Relaxed structures from a DFT study of a recoiling Sb atom in GaSb (F-43m); bonded to 4 Ga, 144-atom cell at 0 K, 52° from pointing at a bonded neighbour, on a line that passes 2.0 Å from the Ga atom 4.7 Å ahead

They can include metastable forms, forms that only their symmetry keeps from distorting, and reference structures, such as a clean host or a free molecule. Many lattices were held, and may come from another functional. Learned potentials proposed many of the starting structures, and made any amorphous part.

A supercell after a recoil (72 Ga and 72 Sb atoms), relaxed in r2SCAN:
144
Lattice="12.2667 -9.2 -9.2 12.2667 -9.2 9.2 -12.2667 -9.2 9.2" pbc="T T T"
Sb 10.867 -10.726 -7.623
Ga 12.438 -12.243 -6.06
Ga 9.295 -9.171 -6.137
Sb 10.828 -13.755 -4.579
Sb 7.75 -10.72 -4.622
Sb 14.045 -10.813 -4.451
Ga 18.552 -15.327 -3.05
Ga 9.284 -12.231 -3.056
Ga 6.205 -9.154 -3.139
Ga 15.709 -12.342 -2.869
Sb 13.878 -13.817 -1.552
Sb 4.698 -10.71 -1.565
Sb 7.746 -7.67 -1.576
Sb 4.701 -4.574 -1.554
Sb 16.955 -16.851 -1.538
Sb 7.749 -13.793 -1.548
Sb 10.84 -10.722 -1.536
Ga 3.09 -3.074 -0.065
Ga 0.057 -18.377 -0.014
Ga 18.485 -18.381 -0.004
Ga 3.181 -15.397 0.016
Ga 9.296 -15.322 -0.029
Ga 15.397 -15.328 0.011
Ga 6.225 -12.253 -0.018
Ga 12.382 -12.256 -0.014
Ga 9.287 -9.196 -0.031
Ga 6.213 -6.152 -0.037
Ga 0.075 -6.137 -0.001
Ga 3.18 -9.265 0.055
Ga 0.248 -12.458 0.174
Sb 16.902 -13.591 1.323
Sb 1.608 -16.89 1.548
Sb 7.757 -16.879 1.488
Sb 13.885 -16.89 1.521
Sb 20.028 -16.827 1.495
Sb 4.702 -13.81 1.521
Sb 10.816 -13.775 1.5
Sb 7.758 -10.727 1.516
Sb 13.891 -10.717 1.534
Sb 4.704 -7.685 1.527
Sb 1.61 -4.6 1.528
Sb -1.518 -13.83 1.552
Sb -1.421 -7.626 1.637
Sb 1.772 -10.838 1.709
Ga 18.478 -15.194 2.908
Ga 9.235 -18.451 3.014
Ga 6.256 -15.331 3.028
Ga 12.36 -15.309 3.005
Ga 9.286 -12.263 3.05
Ga -3.074 -12.178 2.963
Ga 3.126 -6.176 3.035
Ga 3.125 -18.459 3.074
Ga 15.426 -18.398 3.057
Ga 0.058 -15.352 3.069
Ga 15.38 -12.291 3.053
Ga 0.124 -9.257 3.118
Ga 6.239 -9.206 3.074
Ga -2.995 -6.089 3.133
Ga 3.288 -12.349 3.224
Sb 7.603 -20.101 4.414
Sb 10.781 -16.843 4.519
Sb 16.967 -16.783 4.497
Sb -4.506 -13.778 4.545
Sb 13.908 -19.985 4.578
Sb -1.404 -16.907 4.638
Sb 4.642 -16.837 4.552
Sb 1.618 -13.854 4.629
Sb 7.751 -13.795 4.595
Sb 13.867 -13.814 4.603
Sb -1.486 -10.765 4.579
Sb 10.811 -10.742 4.589
Sb -4.507 -7.68 4.617
Sb 1.621 -7.68 4.615
Sb 7.767 -7.685 4.606
Sb 4.675 -4.705 4.574
Sb 4.758 -10.727 4.676
Ga 6.428 -18.231 5.863
Ga 12.499 -18.261 5.989
Ga 9.069 -21.719 6.055
Ga -2.978 -15.339 6.096
Ga 9.277 -15.326 6.128
Ga 15.47 -15.302 6.099
Ga -6.04 -12.258 6.088
Ga 0.061 -12.298 6.114
Ga 12.329 -12.279 6.111
Ga -2.963 -9.203 6.133
Ga 9.298 -9.208 6.135
Ga -6.046 -6.142 6.127
Ga 0.077 -6.131 6.12
Ga 15.436 -21.488 6.157
Ga 0.181 -18.428 6.168
Ga 3.131 -15.378 6.196
Ga 6.275 -12.263 6.192
Ga 3.161 -9.2 6.162
Sb 9.817 -19.29 6.717
Sb -4.484 -10.769 7.642
Sb 1.588 -10.745 7.645
Sb 13.843 -10.72 7.625
Sb -7.563 -7.7 7.649
Sb 10.767 -26.025 7.674
Sb 13.928 -23.072 7.667
Sb 7.689 -16.822 7.73
Sb 13.98 -16.833 7.694
Sb -1.401 -13.88 7.663
Sb 4.664 -13.777 7.662
Sb 10.808 -13.801 7.675
Sb 7.798 -10.731 7.717
Sb -1.439 -7.667 7.66
Sb 7.428 -22.802 7.788
Sb 1.801 -17.048 7.762
Ga 4.685 -20.811 8.452
Sb 11.778 -19.26 8.623
Ga 9.156 -24.412 9.092
Ga 3.489 -18.66 9.24
Ga 0.182 -15.431 9.181
Ga -2.961 -12.327 9.169
Ga 3.127 -12.25 9.199
Ga -6.029 -9.239 9.162
Ga 0.08 -9.203 9.19
Ga 6.121 -15.288 9.259
Ga 9.319 -12.267 9.256
Ga 9.1 -18.326 9.471
Sb 7.495 -20.11 10.518
Sb -7.652 -10.736 10.642
Sb -1.439 -16.881 10.706
Sb -4.518 -13.837 10.698
Sb 1.618 -13.813 10.729
Sb 7.749 -13.8 10.745
Sb -1.457 -10.762 10.703
Sb 4.689 -10.729 10.721
Sb 4.694 -16.878 10.804
Ga -6.231 -12.38 12.106
Ga 6.318 -18.439 12.221
Ga -2.984 -15.37 12.241
Ga 0.076 -18.403 12.257
Ga 3.137 -15.333 12.283
Ga 0.058 -12.289 12.25
Ga 6.212 -12.263 12.264
Sb 4.695 -19.935 13.747
Sb 1.61 -16.877 13.801
Sb -1.457 -13.843 13.78
Sb 4.686 -13.805 13.8
Ga 3.166 -18.426 15.301
Ga 0.073 -15.361 15.336
